Within HSE, Hf1 Nb1 Zr3(0 1 0) surface (space group P-1, no. 2) (14.0 Å film) is found to have a work function of 3.76 eV. Ca1 S2 Y1(11-20) surface (space group P6<sub>3</sub>/mmc, no. 194) (3.9 Å film) was studied in GGA-PBEsol, where its work function equals 2.77 eV. As1 Ba1 Bi1 Cu1(1 0 0) surface (space group P4/nmm, no. 129) (8.7 Å film) was studied in LDA, where its work function equals 3.88 eV. Within HISS+SOC, the (10-10) surface of Mg3Y3PtSi2 (space group P-62m) (18.6 Å film) is found to have a work function of 2.89 eV. Ag2 Ca3(1 0 0) surface (space group P4/mbm, no. 127) (4.0 Å film) was studied in HSE12s+SOC, where its work function equals 2.76 eV. Within r²SCAN, Ag3 Au1 Mg1(0 1 0) surface (space group Cmcm, no. 63) (10.4 Å film) is found to have a work function of 4.17 eV. η-AuSn<sub>4</sub>(0 1 0) surface (space group Ccce, no. 68) (11.8 Å film) was studied in vdW-DF-C09, where its work function equals 3.96 eV. A 2D sheet of ordered HfS<sub>1.5</sub>Te<sub>0.5</sub> was studied in GGA-PBEsol (remark: doubtful), where its work function equals 4.96 eV. Al2 Pt8 Rh1(0 0 1) surface (space group C2/m, no. 12) (11.8 Å film) was studied in r2SCAN+SOC, where its work function equals 4.81 eV. The (110) surface of Cr3C2 (space group Cmcm) (10.7 Å film) was studied in GGA-PBEsol, where its work function equals 4.35 eV. Within HSE, Nb2 Ti5(0 0 1) surface (space group C2/c, no. 15) (8.0 Å film) is found to have a work function of 3.39 eV. Nb1 Sn1 Zr1(0 0 1) surface (space group I4/mmm, no. 139) (15.4 Å film) was studied in r2SCAN+D3(BJ)-ATM, where its work function equals 3.51 eV. Within HISS+SOC, a 2D sheet of Hf2 Nb1 S8 Zr1 (space group Pm, no. 6) (2 layers) is found to have a work function of 5.48 eV. Ag2 Rh1 Zn5(1 0 0) surface (space group I4/mmm, no. 139) (7.8 Å film) was studied in HSE, where its work function equals 4.29 eV. Within GGA-PBEsol, Ni7 Si3(1 0 0) surface (space group C2/m, no. 12) (11.9 Å film) is found to have a work function of 4.78 eV. Within GGA-PBEsol, Fe1 Ni1 Ti4(1 0 0) surface (space group Cmmm, no. 65) (8.4 Å film) is found to have a work function of 4.02 eV. Co2 Cu3 Zr3(10-10) surface (space group P-62m, no. 189) (17.0 Å film) was studied in HSEsol, where its work function equals 3.71 eV. Within r²SCAN, As3 Cu1 Sn2(0 1 0) surface (space group Cc, no. 9) (6.2 Å film) (remark: doubtful) is found to have a work function of 4.84 eV. Co2 Mg1 Nb1(1 1 0) surface (space group Fm-3m, no. 225) (10.6 Å film) was studied in r²SCAN, where its work function equals 4.30 eV. Within r2SCAN+rVV10, Ca1 Zn5 Zr4(1 0 1) surface (space group P4/mmm, no. 123) (9.9 Å film) is found to have a work function of 3.76 eV. Within optPBE-vdW, Nb4 Pd1 Ta5(1 1 0) surface (space group P4/mmm, no. 123) (9.3 Å film) is found to have a work function of 4.74 eV. The (0001) surface of Co (space group R-3m) (22.6 Å film) was studied in r²SCAN, where its work function equals 4.57 eV. When Co (P63/mmc) is measured, the work function is 5.2 eV (single crystal, (0001) face, angle-resolved photoemission). Within GGA-PBEsol, the (110) surface of MnFeS3 (space group P21/m) (11.2 Å film) (remark: doubtful) is found to have a work function of 4.38 eV. The (110) surface of MoAs2 (space group Cmc21) (9.3 Å film) was studied in GGA-PBEsol, where its work function equals 4.86 eV. Al1 C1 Mo2(11-20) surface (space group R3m, no. 160) (6.0 Å film) was studied in HISS, where its work function equals 3.82 eV. Within r²SCAN, the (10-10) surface of Mg3Y3PtPd2 (space group P-62m) (12.6 Å film) is found to have a work function of 3.10 eV. The (10-10) surface of Sc3Ru2PdIn3 (space group P-62m) (13.2 Å film) was studied in optB88-vdW, where its work function equals 4.02 eV. Ba2 Cu1 Zn1(10-10) surface (space group P6<sub>3</sub>/mmc, no. 194) (3.9 Å film) was studied in HSE, where its work function equals 2.69 eV. The (100) surface of In4GaAs5 (space group I-4) (4.7 Å film) was studied in LDA, where its work function equals 4.45 eV. Within GGA-PBEsol, the (110) surface of BaSrPt (space group F-43m) (10.5 Å film) is found to have a work function of 2.39 eV. A 2D sheet of Cl1 Zr1 (space group P-3m1, no. 164) (3 layers) was studied in LDA, where its work function equals 4.71 eV. Pb3 Se4 Sn1(0 1 0) surface (space group C2/m, no. 12) (6.4 Å film) was studied in LDA, where its work function equals 4.20 eV.